Simulation summary

When Sr2AuO2I in No. 166 is calculated with SevenNet-l3i5 (machine-learned potential), the enthalpy of formation is -1.9 eV/atom. When Fe7Sn in No. 139 (-3% uniaxial strain along [001], other dimensions held) is calculated with PBEsol, the mean nearest-neighbour (NN) spacing is 2.441 Å, the min. Sn–1NN distance is 2.548 Å and the longest Sn bond length in the first coordination shell is 2.886 Å. We ran TM on PtCu3Al in No. 44 and found that its electronic DOS in a window of about ±0.2 eV centered on the Fermi energy is 0.314 states/eV per atom. When Zr2Pb2S7Se in No. 8 (at 4 GPa) is calculated with r2SCAN, the cell volume per atom is 23 Å3/atom. We ran r2SCAN on W2Co3Ni3 in No. 155 (+2.25% biaxial strain in the (0001) plane, other dimensions held) (remark: doubtful) and found that its strain energy per atom is 22.01 meV atom⁻¹. When WHfS4 in No. 35 is calculated with rev-vdW-DF2, the enthalpy of formation is -1.1 eV/atom. When K2Au2SnTe4 in No. 21 is calculated with PBEsol, the optical reflectivity at a wavelength of 589 nm is 36.48 %, the refractive index n (λ = 589 nm) is 3.368, the optical extinction coefficient at a wavelength of 589 nm is 1.459, the refractive index n (λ = 193 nm) is 1.441 and the optical extinction coefficient at a wavelength of 193 nm is 2.049. When TaPd2In in P4/mmm is calculated with r2SCAN+SOC, the cell volume per atom is 17 Å3/atom. When Ta5Nb3N8 in No. 38 is calculated with r2SCAN, the electronic DOS in a window of about ±0.4 eV centered on the Fermi energy is 0.165 states/eV per atom, the Hill shear modulus is 227.0 GPa, the Hill-averaged Young's modulus is 559.6 GPa, the Poisson's ratio (Voigt–Reuss–Hill average) is 0.233, the v_L (polycrystal) is 7.174 km/s and the shear sound speed (polycrystalline) is 4.234 km/s. We ran HSE06 on HfVSe3Te in No. 156 and found that its electronic DOS in a window of about ±0.2 eV centered on the Fermi energy is 0.255 states/eV per atom, its spin polarization P close to the Fermi level is 50.71 % and its highest spin magnetic moment among all atomic sites is 1.828 μB. When C6H6Cl6FeO9Ru2 in P-1 (at 1.5 GPa) is calculated with rVV10, the highest spin magnetic moment among all atomic sites is 3.395 μB. When Bi2SO5 in Cm (at 5 GPa) is calculated with CAM-B3LYP, the calculated band gap E_g is 6.1 eV.